Relaxed structures from a DFT study of Ir on Si's site at the Lomer edge dislocation in Si (Fd-3m)

They can include metastable forms and reference structures, such as a clean host or a free molecule. Learned potentials proposed many of the starting structures, and made any amorphous part.

The defect in the dipole's cell (IrSi559, charge +1), relaxed in r2SCAN:
560
Lattice="19.118 -19.3038 -1.9265 19.1181 19.3038 1.9234 0 0 15.3992" pbc="T T T"
Si 19.175 -17.244 -0.002
Si 21.203 -15.862 -0.003
Si 17.369 -15.81 -0.003
Si 15.893 -11.673 -0.002
Si 19.627 -11.738 -0.003
Si 23.468 -11.732 -0.003
Si 12.127 -11.54 -0.002
Si 25.449 -10.369 -0.003
Si 10.19 -10.283 -0.002
Si 14.052 -10.285 -0.002
Si 17.785 -10.315 -0.002
Si 21.551 -10.344 -0.003
Si 8.273 -6.471 -0.001
Si 12.114 -6.468 -0.002
Si 15.826 -6.306 -0.002
Si 19.529 -6.194 -0.003
Si 23.395 -6.166 -0.003
Si 27.348 -6.036 -0.003
Si 31.272 -6.036 -0.003
Si 10.193 -5.236 -0.002
Si 6.49 -5.022 -0.001
Si 13.898 -5.02 -0.002
Si 17.578 -4.813 -0.002
Si 21.394 -4.806 -0.003
Si 25.287 -4.739 -0.003
Si 33.334 -4.741 -0.004
Si 29.31 -4.574 -0.004
Si 9.003 -1.243 -0.002
Si 11.385 -1.243 -0.001
Si 5.41 -0.764 0
Si 14.977 -0.763 -0.002
Si 1.54 -0.707 0.001
Si 18.85 -0.709 -0.002
Si 22.724 -0.668 -0.003
Si 35.908 -0.659 0.006
Si 31.955 -0.555 -0.003
Si 26.666 -0.547 -0.003
Si 18.848 -18.588 1.923
Si 17.583 -14.481 1.931
Si 21.394 -14.495 1.922
Si 19.534 -13.103 1.923
Si 23.396 -13.135 1.921
Si 15.826 -12.998 1.911
Si 10.194 -9.007 1.924
Si 14.05 -9.002 1.923
Si 17.782 -8.981 1.924
Si 21.551 -8.954 1.922
Si 25.448 -8.934 1.922
Si 29.311 -8.927 1.922
Si 8.26 -7.744 1.925
Si 12.125 -7.742 1.923
Si 15.895 -7.618 1.924
Si 19.627 -7.561 1.923
Si 23.469 -7.568 1.922
Si 27.375 -7.483 1.922
Si 10.193 -3.991 1.924
Si 6.583 -3.721 1.924
Si 13.805 -3.719 1.923
Si 17.388 -3.458 1.923
Si 21.214 -3.436 1.922
Si 25.161 -3.343 1.922
Si 33.461 -3.345 1.922
Si 29.307 -3.115 1.922
Si 8.505 -2.476 1.923
Si 11.882 -2.476 1.924
Si 4.986 -2.098 1.924
Si 15.402 -2.096 1.923
Si 19.198 -2.052 1.923
Si 23.056 -2.021 1.922
Si 35.564 -2.02 1.922
Si 27.057 -1.896 1.922
Si 31.562 -1.905 1.922
Si 7.935 1.896 1.923
Si 12.449 1.895 1.923
Si 3.928 2.023 1.924
Si 16.454 2.022 1.923
Si 20.316 2.056 1.922
Si 24.122 2.102 1.922
Si 34.507 2.082 1.919
Si 27.656 2.489 1.922
Si 31.018 2.48 1.921
Si 10.192 3.112 1.923
Si 6.038 3.344 1.923
Si 14.345 3.343 1.923
Si 18.295 3.438 1.923
Si 22.128 3.463 1.923
Si 25.721 3.727 1.922
Ir 32.936 3.699 1.924
Si 29.342 4.027 1.922
Si 8.257 7.483 1.923
Si 12.13 7.483 1.923
Si 16.036 7.571 1.923
Si 19.878 7.565 1.923
Si 23.611 7.627 1.922
Si 27.38 7.751 1.922
Si 10.193 8.927 1.923
Si 14.056 8.935 1.923
Si 17.954 8.958 1.923
Si 21.721 8.988 1.922
Si 25.455 9.012 1.922
Si 23.68 12.996 1.922
Si 16.109 13.138 1.923
Si 19.974 13.113 1.923
Si 18.108 14.501 1.924
Si 21.926 14.49 1.923
Si 19.202 -17.249 3.849
Si 21.218 -15.866 3.847
Si 17.394 -15.843 3.849
Si 15.885 -11.683 3.849
Si 19.629 -11.738 3.849
Si 23.468 -11.733 3.847
Si 25.448 -10.369 3.847
Si 10.194 -10.295 3.843
Si 14.051 -10.289 3.845
Si 17.781 -10.324 3.843
Si 21.552 -10.344 3.847
Si 8.273 -6.471 3.85
Si 12.115 -6.469 3.849
Si 15.825 -6.307 3.849
Si 19.529 -6.194 3.848
Si 23.395 -6.166 3.847
Si 27.348 -6.036 3.847
Si 31.272 -6.036 3.847
Si 10.193 -5.236 3.849
Si 6.489 -5.021 3.849
Si 13.898 -5.02 3.849
Si 17.578 -4.814 3.848
Si 21.394 -4.806 3.848
Si 25.287 -4.74 3.847
Si 33.334 -4.741 3.848
Si 29.31 -4.574 3.848
Si 9.003 -1.243 3.848
Si 11.385 -1.243 3.849
Si 5.41 -0.765 3.849
Si 14.977 -0.763 3.848
Si 1.539 -0.707 3.847
Si 18.85 -0.709 3.848
Si 22.723 -0.667 3.847
Si 35.907 -0.658 3.837
Si 31.954 -0.555 3.846
Si 26.665 -0.546 3.847
Si 7.545 0.546 3.849
Si 12.842 0.546 3.848
Si 3.603 0.669 3.849
Si 16.785 0.67 3.848
Si 20.66 0.712 3.847
Si 24.532 0.767 3.848
Si 28.121 1.247 3.848
Si 10.193 4.572 3.848
Si 6.168 4.741 3.848
Si 14.218 4.741 3.848
Si 18.112 4.808 3.847
Si 21.928 4.818 3.847
Si 25.606 5.026 3.847
Si 33.006 5.012 3.829
Si 8.231 6.036 3.848
Si 12.156 6.036 3.848
Si 16.11 6.168 3.848
Si 19.975 6.197 3.847
Si 23.678 6.313 3.846
Si 27.386 6.477 3.847
Si 31.227 6.477 3.833
Si 17.954 10.349 3.848
Si 21.721 10.324 3.847
Si 25.455 10.296 3.847
Si 14.056 10.37 3.848
Si 16.035 11.735 3.848
Si 19.875 11.745 3.848
Si 23.611 11.684 3.847
Si 12.129 11.821 3.848
Si 22.118 15.845 3.848
Si 18.292 15.871 3.848
Si 20.308 17.252 3.848
Si 12.133 -11.556 3.851
Si 34.068 0.758 3.869
Si 30.503 1.238 3.86
Si 29.309 5.246 3.858
Si 18.85 -18.592 5.773
Si 17.581 -14.486 5.773
Si 21.396 -14.496 5.772
Si 19.533 -13.107 5.772
Si 23.397 -13.135 5.772
Si 15.825 -12.996 5.772
Si 10.198 -9.015 5.772
Si 14.049 -9.008 5.774
Si 17.779 -8.987 5.771
Si 21.55 -8.955 5.772
Si 25.448 -8.934 5.772
Si 29.311 -8.927 5.772
Si 8.263 -7.75 5.772
Si 12.125 -7.746 5.772
Si 15.894 -7.622 5.772
Si 19.625 -7.564 5.77
Si 23.469 -7.568 5.772
Si 27.374 -7.483 5.772
Si 10.193 -3.991 5.773
Si 6.583 -3.721 5.774
Si 13.805 -3.72 5.774
Si 17.388 -3.458 5.772
Si 21.213 -3.437 5.772
Si 25.16 -3.342 5.771
Si 33.458 -3.339 5.77
Si 29.306 -3.113 5.773
Si 8.504 -2.476 5.773
Si 11.882 -2.477 5.774
Si 4.986 -2.097 5.774
Si 15.401 -2.096 5.773
Si 19.198 -2.052 5.773
Si 23.055 -2.021 5.772
Si 35.558 -2.011 5.771
Si 27.056 -1.895 5.773
Si 31.557 -1.897 5.778
Si 7.939 1.896 5.773
Si 12.449 1.896 5.773
Si 3.939 2.022 5.774
Si 16.451 2.022 5.772
Si 20.308 2.055 5.772
Si 24.103 2.099 5.773
Si 34.528 2.1 5.776
Si 27.623 2.479 5.774
Si 30.997 2.474 5.777
Si 10.194 3.111 5.773
Si 6.044 3.344 5.773
Si 14.344 3.343 5.773
Si 18.291 3.438 5.773
Si 22.117 3.462 5.773
Si 25.699 3.724 5.771
Si 32.919 3.709 5.771
Si 29.312 3.993 5.776
Si 8.257 7.483 5.773
Si 12.13 7.483 5.773
Si 16.037 7.571 5.773
Si 19.878 7.565 5.772
Si 23.611 7.625 5.772
Si 27.378 7.75 5.773
Si 10.193 8.927 5.773
Si 14.056 8.935 5.773
Si 17.954 8.958 5.773
Si 21.721 8.988 5.772
Si 25.454 9.013 5.772
Si 23.68 12.996 5.772
Si 16.109 13.138 5.774
Si 19.974 13.112 5.773
Si 18.109 14.501 5.773
Si 21.927 14.49 5.772
Si 19.201 -17.248 7.697
Si 21.217 -15.866 7.697
Si 17.391 -15.842 7.697
Si 15.892 -11.681 7.698
Si 19.629 -11.74 7.697
Si 23.469 -11.733 7.697
Si 12.127 -11.556 7.698
Si 25.449 -10.369 7.697
Si 10.193 -10.293 7.698
Si 14.05 -10.294 7.698
Si 17.783 -10.321 7.698
Si 21.552 -10.345 7.697
Si 8.276 -6.476 7.698
Si 12.114 -6.471 7.698
Si 15.825 -6.309 7.698
Si 19.526 -6.198 7.697
Si 23.394 -6.166 7.696
Si 27.347 -6.036 7.697
Si 31.272 -6.035 7.696
Si 10.193 -5.237 7.698
Si 6.492 -5.025 7.698
Si 13.897 -5.022 7.698
Si 17.577 -4.815 7.697
Si 21.392 -4.808 7.697
Si 25.286 -4.739 7.696
Si 33.333 -4.737 7.697
Si 29.309 -4.573 7.698
Si 9.003 -1.243 7.698
Si 11.384 -1.243 7.698
Si 5.412 -0.765 7.699
Si 14.976 -0.763 7.697
Si 1.541 -0.708 7.699
Si 18.847 -0.709 7.697
Si 22.719 -0.668 7.697
Si 35.904 -0.663 7.696
Si 26.658 -0.546 7.697
Si 31.958 -0.542 7.697
Si 7.546 0.546 7.698
Si 12.841 0.546 7.698
Si 3.605 0.669 7.699
Si 16.784 0.669 7.697
Si 20.656 0.712 7.697
Si 24.526 0.766 7.698
Si 34.093 0.767 7.699
Si 28.115 1.244 7.699
Si 30.496 1.242 7.702
Si 10.194 4.572 7.698
Si 6.17 4.741 7.698
Si 14.218 4.741 7.698
Si 18.111 4.809 7.698
Si 21.926 4.818 7.698
Si 25.606 5.025 7.696
Si 33.015 5.026 7.698
Si 29.309 5.241 7.698
Si 8.232 6.036 7.698
Si 12.156 6.036 7.698
Si 16.109 6.169 7.698
Si 19.974 6.198 7.698
Si 23.678 6.313 7.697
Si 27.388 6.474 7.696
Si 31.231 6.471 7.695
Si 17.954 10.349 7.698
Si 21.722 10.323 7.697
Si 25.455 10.296 7.697
Si 14.056 10.37 7.698
Si 16.036 11.736 7.698
Si 19.876 11.745 7.698
Si 23.611 11.684 7.697
Si 12.129 11.82 7.699
Si 22.116 15.847 7.696
Si 18.287 15.878 7.692
Si 20.307 17.255 7.696
Si 18.85 -18.592 9.622
Si 17.581 -14.486 9.621
Si 21.396 -14.496 9.622
Si 19.533 -13.107 9.622
Si 23.397 -13.135 9.621
Si 15.826 -12.997 9.624
Si 10.197 -9.015 9.625
Si 14.049 -9.008 9.622
Si 17.779 -8.987 9.625
Si 21.55 -8.954 9.621
Si 25.447 -8.934 9.622
Si 29.311 -8.927 9.621
Si 8.263 -7.749 9.625
Si 12.125 -7.746 9.623
Si 15.893 -7.622 9.623
Si 19.625 -7.564 9.624
Si 23.469 -7.568 9.621
Si 27.374 -7.484 9.621
Si 10.193 -3.991 9.623
Si 6.584 -3.722 9.622
Si 13.804 -3.72 9.622
Si 17.387 -3.458 9.622
Si 21.212 -3.437 9.621
Si 25.159 -3.342 9.621
Si 33.46 -3.34 9.621
Si 29.307 -3.11 9.621
Si 8.505 -2.476 9.622
Si 11.882 -2.477 9.623
Si 4.987 -2.098 9.623
Si 15.401 -2.096 9.622
Si 19.197 -2.052 9.622
Si 23.053 -2.021 9.621
Si 35.564 -2.018 9.621
Si 27.054 -1.895 9.621
Si 31.562 -1.895 9.621
Si 7.94 1.896 9.623
Si 12.448 1.896 9.623
Si 3.94 2.022 9.623
Si 16.45 2.022 9.622
Si 20.306 2.055 9.622
Si 24.101 2.099 9.622
Si 34.523 2.102 9.621
Si 27.619 2.482 9.621
Si 30.998 2.479 9.621
Si 10.194 3.111 9.623
Si 6.045 3.344 9.623
Si 14.343 3.343 9.623
Si 18.29 3.438 9.623
Si 22.115 3.462 9.622
Si 25.696 3.724 9.622
Si 32.921 3.716 9.622
Si 29.31 3.994 9.622
Si 8.257 7.483 9.623
Si 12.13 7.484 9.623
Si 16.036 7.571 9.623
Si 19.878 7.565 9.623
Si 23.61 7.625 9.622
Si 27.378 7.748 9.622
Si 10.194 8.927 9.623
Si 14.056 8.935 9.623
Si 17.953 8.959 9.623
Si 21.721 8.988 9.623
Si 25.454 9.012 9.622
Si 23.679 12.997 9.621
Si 16.109 13.141 9.622
Si 19.972 13.116 9.62
Si 18.106 14.505 9.621
Si 21.926 14.491 9.621
Si 19.203 -17.249 11.545
Si 21.218 -15.866 11.546
Si 17.394 -15.843 11.545
Si 15.884 -11.684 11.547
Si 19.629 -11.738 11.546
Si 23.468 -11.733 11.546
Si 12.133 -11.556 11.545
Si 25.448 -10.369 11.547
Si 21.552 -10.344 11.546
Si 8.272 -6.47 11.547
Si 12.114 -6.469 11.547
Si 15.825 -6.307 11.547
Si 19.529 -6.194 11.547
Si 23.395 -6.166 11.546
Si 27.347 -6.036 11.546
Si 31.272 -6.035 11.546
Si 10.193 -5.236 11.548
Si 6.489 -5.021 11.547
Si 13.897 -5.02 11.547
Si 17.578 -4.813 11.547
Si 21.393 -4.806 11.547
Si 25.287 -4.739 11.546
Si 33.333 -4.737 11.546
Si 29.31 -4.573 11.545
Si 9.003 -1.244 11.547
Si 11.385 -1.244 11.548
Si 5.412 -0.766 11.548
Si 14.976 -0.764 11.547
Si 1.541 -0.708 11.548
Si 18.847 -0.709 11.547
Si 22.718 -0.668 11.546
Si 35.904 -0.663 11.546
Si 26.658 -0.546 11.546
Si 31.959 -0.542 11.545
Si 7.546 0.546 11.548
Si 12.841 0.546 11.547
Si 3.605 0.669 11.548
Si 16.783 0.669 11.547
Si 20.656 0.711 11.546
Si 24.526 0.765 11.546
Si 34.094 0.767 11.542
Si 28.115 1.244 11.544
Si 30.495 1.242 11.541
Si 10.194 4.572 11.548
Si 6.17 4.741 11.548
Si 14.218 4.741 11.548
Si 18.111 4.809 11.548
Si 21.926 4.818 11.547
Si 25.606 5.025 11.547
Si 33.016 5.025 11.547
Si 29.309 5.241 11.545
Si 8.232 6.036 11.548
Si 12.156 6.036 11.548
Si 16.109 6.169 11.548
Si 19.974 6.198 11.547
Si 23.678 6.313 11.548
Si 27.388 6.474 11.547
Si 31.232 6.471 11.547
Si 21.72 10.326 11.547
Si 25.455 10.296 11.546
Si 14.056 10.371 11.548
Si 17.953 10.351 11.548
Si 16.035 11.738 11.548
Si 19.874 11.749 11.548
Si 23.611 11.685 11.546
Si 12.129 11.821 11.548
Si 22.117 15.846 11.547
Si 18.29 15.873 11.548
Si 20.308 17.253 11.547
Si 10.194 -10.295 11.553
Si 14.051 -10.289 11.55
Si 17.781 -10.324 11.553
Si 18.848 -18.588 13.472
Si 17.584 -14.481 13.463
Si 21.394 -14.496 13.471
Si 19.534 -13.103 13.47
Si 23.396 -13.135 13.472
Si 15.826 -12.999 13.485
Si 10.193 -9.007 13.472
Si 14.05 -9.002 13.473
Si 17.782 -8.981 13.472
Si 21.551 -8.954 13.471
Si 25.448 -8.934 13.471
Si 29.311 -8.927 13.471
Si 8.26 -7.744 13.472
Si 12.125 -7.742 13.472
Si 15.895 -7.618 13.472
Si 19.627 -7.561 13.471
Si 23.469 -7.568 13.471
Si 27.375 -7.483 13.471
Si 10.193 -3.991 13.473
Si 6.583 -3.72 13.473
Si 13.805 -3.719 13.472
Si 17.388 -3.458 13.472
Si 21.213 -3.436 13.472
Si 25.16 -3.342 13.471
Si 33.458 -3.339 13.473
Si 29.306 -3.113 13.47
Si 8.504 -2.476 13.472
Si 11.882 -2.477 13.473
Si 4.985 -2.097 13.474
Si 15.401 -2.096 13.472
Si 19.197 -2.052 13.472
Si 23.055 -2.02 13.471
Si 35.558 -2.011 13.471
Si 27.056 -1.895 13.47
Si 31.557 -1.897 13.465
Si 7.939 1.896 13.473
Si 12.449 1.896 13.473
Si 3.94 2.021 13.473
Si 16.451 2.022 13.472
Si 20.309 2.054 13.472
Si 24.104 2.098 13.471
Si 34.529 2.1 13.465
Si 27.623 2.479 13.469
Si 30.997 2.474 13.465
Si 10.194 3.111 13.473
Si 6.044 3.343 13.473
Si 14.344 3.343 13.473
Si 18.291 3.438 13.473
Si 22.117 3.462 13.472
Si 25.699 3.724 13.473
Si 32.92 3.708 13.474
Si 29.311 3.993 13.467
Si 8.257 7.483 13.473
Si 12.13 7.484 13.473
Si 16.037 7.571 13.473
Si 19.878 7.565 13.472
Si 23.61 7.626 13.472
Si 27.378 7.75 13.47
Si 10.193 8.927 13.473
Si 14.056 8.935 13.473
Si 17.954 8.959 13.473
Si 21.721 8.989 13.472
Si 25.453 9.013 13.472
Si 23.679 12.997 13.472
Si 16.109 13.141 13.474
Si 19.972 13.116 13.475
Si 18.106 14.506 13.475
Si 21.926 14.491 13.473
Si 7.545 0.546 15.398
Si 12.842 0.546 15.398
Si 3.603 0.669 15.398
Si 16.785 0.669 15.397
Si 20.66 0.712 15.396
Si 24.533 0.767 15.396
Si 34.069 0.757 15.371
Si 28.121 1.247 15.395
Si 30.503 1.238 15.383
Si 10.193 4.572 15.398
Si 6.169 4.741 15.398
Si 14.218 4.741 15.398
Si 18.112 4.808 15.397
Si 21.928 4.818 15.397
Si 25.606 5.026 15.397
Si 33.006 5.008 15.418
Si 29.309 5.247 15.385
Si 8.231 6.036 15.398
Si 12.156 6.036 15.398
Si 16.11 6.168 15.398
Si 19.975 6.198 15.397
Si 23.678 6.314 15.397
Si 27.386 6.477 15.396
Si 31.228 6.476 15.409
Si 17.954 10.349 15.398
Si 21.721 10.324 15.397
Si 25.455 10.297 15.397
Si 14.056 10.37 15.398
Si 16.035 11.736 15.398
Si 19.876 11.745 15.397
Si 23.611 11.684 15.397
Si 12.129 11.821 15.397
Si 22.116 15.847 15.398
Si 18.288 15.878 15.403
Si 20.307 17.255 15.398
